Calculated properties

We ran PBE+D3(BJ) on a (1 0 0) slab of orthorhombic AsIn<sub>2</sub>N (Pmn2<sub>1</sub>) (5.8 Å film) and found that its calculated E<sub>gap</sub> is 0.62 eV.
We ran PBEsol on a (1 1 0) slab of tetragonal Cl<sub>2</sub>ILi<sub>3</sub> (I4/mmm) (13.7 Å film) and found that its calculated E<sub>gap</sub> is 4.67 eV.
When a (110) slab of Pd-Hg compound PdHg (about 11 Å thick) is calculated with PBE, the near-Fermi-level density of states (DOS, window half-width ≈ 0.2 eV) is 0.355 states/eV per atom.
When monoclinic indium aluminum sulfide InAlS<sub>3</sub> (Cm) is calculated with PET-OMAD-S (machine-learned potential), the incompressibility is 66 GPa.
When a neutral selenium antisite on the sulfur site (Se<sub>S</sub>) (site 4 of 5) in trigonal Mo<sub>4</sub>S<sub>5</sub>Se<sub>3</sub> (P3m1) (36-atom cell, from the pure elements) is calculated with SevenNet-0 (machine-learned potential) (remark: doubtful: it includes the strain energy of another functional's geometry), the formation energy is 0.38 eV.
We ran PBEsol on rhombohedral cesium hafnium zirconium iodide Cs<sub>4</sub>HfZrI<sub>12</sub> (R-3m) and found that its lattice constant a is 8.159 Å and its unit-cell edge length c is 39.89 Å.
When a neutral copper interstitial (Cu<sub>i</sub>) in rhombohedral MgPbSeTe (R3m) (28-atom cell) is calculated with HSE06 (remark: doubtful), the net spin magnetisation per cell is 1 Bohr magnetons.
We ran PBEsol on a (1 0 0) slab of tetragonal AsIn<sub>5</sub>N<sub>2</sub>P<sub>2</sub> (I-4m2) (5.9 Å film) and found that its mean nearest-neighbour (NN) spacing is 2.309 Å, its film thickness measured between the outermost atomic centers is 4.890 Å and its min. internuclear distance is 2.147 Å.
We ran LDA on a (11-20) slab of rhombohedral AsGaInSb (R3m) (6.4 Å film) and found that its work function φ is 4.96 eV.
We ran PBEsol+D3 on substitutional sulfur on the phosphorus site (S<sub>P</sub>) (site 1 of 2) in cubic zinc phosphide Zn<sub>3</sub>P<sub>2</sub> (Ia-3) (1 in 16) (remark: doubtful: it includes the strain energy of another functional's geometry) and found that its substitutional energy is -0.48 eV.
We ran PBEsol on a (0 1 0) slab of orthorhombic magnesium zinc oxide MgZn<sub>2</sub>O<sub>3</sub> (Imm2) (4.8 Å film) and found that its VBM depth below vacuum is 5.92 eV.
When a sheet of GaSBr is calculated with PBEsol+D3(BJ), the VBM depth below vacuum is 6.25 eV.
We ran PBEsol on a (11-20) slab of trigonal AsIn<sub>2</sub>P (P3m1) (4.2 Å film) and found that its E<sub>surf</sub> is 0.48 J m-2.
We ran rSCAN on a neutral Te vacancy in 2H-MoTe2 (P63/mmc) (24-atom cell) and found that its calculated energy of the lowest unoccupied state relative to the highest occupied state is 0.187 eV.
We ran PET-OMat-S (machine-learned potential) on monoclinic Al<sub>4</sub>GaInN<sub>8</sub>Y<sub>2</sub> (C2/m) and found that its cell volume per atom is 10.8 A^3/atom.
We ran r2SCAN+D3(BJ) on a neutral O interstitial in TaNbCN (Pmm2) (32-atom cell) and found that its near-Fermi-level density of states (DOS, window half-width ≈ 0.4 eV) is 0.426 states/eV per atom.
When substitutional nitrogen on the carbon site (N<sub>C</sub>) in rock-salt CZr (Fm-3m) (1 in 16) is calculated with PBEsol, the near-Fermi-level density of states (DOS, window half-width ≈ 0.4 eV) is 0.165 states/eV per atom.
When a (1 0 0) slab of orthorhombic NiSi (Pnma) (7.7 Å film) is calculated with PBEsol, the mean nearest-neighbour (NN) spacing is 2.261 Å, the film thickness measured between the outermost atomic centers is 6.668 Å and the min. internuclear distance is 2.224 Å.
When orthorhombic cesium sulfide Cs<sub>2</sub>S<sub>3</sub> (Cmc2<sub>1</sub>) is calculated with HSE06@PBE, the calculated E<sub>gap</sub> is 2.40 eV.
When rhombohedral C<sub>3</sub>Ge<sub>2</sub>Si<sub>5</sub> (R3m) is calculated with PBEsol, the ΔH<sub>f</sub> is 0.24 eV per atom.
We ran PBEsol on substitutional silicon on the arsenic site (Si<sub>As</sub>) (next to 3 Ga and 1 In) in orthorhombic indium gallium arsenide InGa<sub>2</sub>As<sub>3</sub> (Imm2) (1 in 15) and found that its lattice constant a is 4.093 Å, its unit-cell edge length b is 12.32 Å, its unit-cell edge length c is 5.838 Å, its doped-site bond distance d<sub>avg</sub>, averaged over the 4 nearest neighbours is 2.444 Å and its ΔV/V (per-atom volumes) is -0.276 %.
We ran PBEsol on Zn substituting for Ru in Ru (Fm-3m) (1 in 27) (remark: doubtful: it includes the strain energy of another functional's geometry) and found that its substitutional energy is 0.05 eV.
We ran PBE on cubic nickel silver telluride Ni<sub>2</sub>AgTe<sub>4</sub> (Fd-3m) (remark: doubtful: it includes the strain energy of another functional's geometry) and found that its ΔH<sub>f</sub> is -0.15 eV per atom.
We ran PBE on a neutral S vacancy (site 1 of 2) in Ti4TeS3 (P-6m2) (32-atom cell, from the pure elements) and found that its formation energy is 4.15 eV.
When the (11-20) surface of CdZn4Se5 (R3m) (6.1 Å film) is calculated with LDA, the EA is 3.97 eV.
When a (0001) film of Zr (about 8 Å thick) is calculated with PBE, the work function φ is 3.42 eV.
We ran PBE on monoclinic AsGe<sub>2</sub>P<sub>3</sub>Zn<sub>2</sub> (C2) and found that its calculated E<sub>gap</sub> is 0.86 eV.
When monoclinic As<sub>2</sub>Ga<sub>2</sub>In<sub>2</sub>PSb (Pm) is calculated with optB88-vdW, the ΔH<sub>f</sub> is -0.22 eV per atom.
When a 2D form of PdPtS<sub>2</sub>SeTe is calculated with HSE06@PBE (remark: doubtful), the VBM depth below vacuum is 5.66 eV.
We ran MEAM (force field) on a (0 1 0) slab of orthorhombic Pd-Ni compound PdNi<sub>2</sub> (Immm) (8.8 Å film) and found that its E<sub>surf</sub> is 1.82 J m-2.
When a neutral vacancy on the selenium sublattice (V<sub>Se</sub>) (6-fold site) in rhombohedral Sc<sub>2</sub>Se<sub>2</sub>Te (R3m) (under -1% of biaxial strain in the (0001) plane, 35-atom cell, from the pure elements) is calculated with revPBE (remark: doubtful: it includes the strain energy of another functional's geometry), the formation energy is 3.80 eV.
When a (0 1 0) slab of monoclinic GeSiSn (Cm) (4.2 Å film, hydrogen-capped) is calculated with PBE, the E<sub>surf</sub> with the bulk solid and H<sub>2</sub> molecules as reference states is 0.263 J m-2.